Calculated properties

Formula; System; Functional; Remark; Zn 2p3/2 CLS relative to the substrate component [eV]
hydroxylated wurtzite ZnO(0001), with 5.6 bridging OH per nm²; "surface Zn atom (bonded to 4 O; 1.2 Å below the adsorbate-free surface's top heavy atom) beside intact adsorbed trisilylamine, coverage 0.92 per nm²"; PBEsol ΔSCF on r2SCAN+rVV10 geometries; "its lab check passed, but had no case like this; the slab has an unscreened polarization field; the slab's own field lowers the top's lines by roughly 0.2 eV against the substrate's; at best metastable, as a reacted form is lower; a bond of the surface opens"; 0.46